Calculated properties

Compound, Space group, System, Functional, Remark, Result
cubic RuSi, "Pm-3m, #221", "copper diffusion via vacancies, on Si's site, paired with a vacancy of Si", RPBE on r2SCAN geometries, not checked against measurements; may not be converged with the cell's size, solute–vacancy binding energy (positive = attractive) -0.22 eV
Si, -, "chromium-aluminum pair (Cr_i–Al_Si), in its lowest form at each charge", r2SCAN, -, lowest eigenvalue of the elastic dipole tensor in charge state 0 (positive for lattice expansion) 6.2 eV; middle principal value of the elastic dipole tensor P_ij at q = 0 (positive = expands the crystal) 6.2 eV; largest principal value of the elastic dipole tensor in charge state 0 (positive for lattice expansion) 8.3 eV
the aqueous cleavage of the Si-C bond of Si(OH)3-CH3 (a cluster model of a low-k organosilicate) by OH⁻, -, "6 further explicit waters, etchant at 1 mol/L, associative path", LC-ωPBE-D3(BJ)/SMD//B3LYP-D4, this method missed its lab check, Gibbs free energy of the reactant complex relative to the separated reactants at 25 °C -9.3 kJ/mol; ΔG at 25 °C from the separated reactants to the first transition state (Si–O bond formation with hydrogen transfer) 61.7 kJ/mol; free energy of the adduct intermediate relative to the isolated reactants at 25 °C 37.4 kJ/mol; ΔG(isolated reactants → transition state 2) for Si–C cleavage accompanied by H transfer at 25 °C 141.4 kJ/mol; Gibbs free energy of the product complex relative to the separated reactants at 25 °C -94.9 kJ/mol
β-phase Si3N4(0001) at coverages of 6.0 NH2 nm⁻² and 6.0 NH nm⁻², -, "reaction B-N-H* + AlMe3 → B-N-AlMe2* + CH4 (next cycle's ligand exchange; following N-H* + BCl3 → N-BCl2* + HCl and then N-BCl2* + NH3 → N-BCl(NH2)* + HCl and then N-BCl(NH2)* + NH3 → N-B(NH2)2* + HCl; the grafted B is bonded to one NH of the surface), 1.50 nm² cell", RPBE//r2SCAN+rVV10, not checked against measurements, "adsorption energy E_ads of the reactant (negative = exothermic) -0.53 eV; energy of the separated products relative to the separated reactants -0.91 eV; ΔE_rxn (separated reactants → separated products, best site found) -1.18 eV; reaction energy ΔE_r before product desorption, referenced to the separated reactants -0.86 eV; ΔE for desorption of the volatile product -0.05 eV"
Si dangling bond (backed by two C and one N) with an added Cl near the nitrided SiO2/4H-SiC(11-20) interface, -, 0.7 Å into the 4H-SiC from interface 1, HSE06, "one site in one model; the site was built around H, so may be tight; a lower structure may be missing; includes a wider rearrangement of the stack; not checked against measurements", "passivation energy (negative if exothermic) relative to molecular Cl2, for E_F at the 4H-SiC mid-gap -3.23 eV; passivation ΔE (exothermic negative) for reaction with HCl giving off 1/2 H2, Fermi level at gap center of 4H-SiC -2.25 eV"
α-quartz GeO2, P3121, interstitial Ru, DD-RSH-CAM, a lower state may be missing; less sure for a partly filled d or f shell; an unsure finite-size correction; the carriers may be the host's own; a charge may not be stable; the host's gap may be too wide; this method missed its lab check, (+5/+4) level relative to the valence band maximum 0.63 eV
vapor-phase conversion of WH2Br3 and BH3 into WH3Br2 and BH2Br by exchange of ligands, -, -, CCSD(T)//ωB97X-D3(BJ), not checked against measurements; strong spin-orbit coupling is left out, enthalpy of reaction at 298 K 28.9 kJ/mol
cubic O3SrTi, -, erbium on the strontium site (Er_Sr), r2SCAN, -, erbium Bader net charge at a total defect charge of +1 2.23 e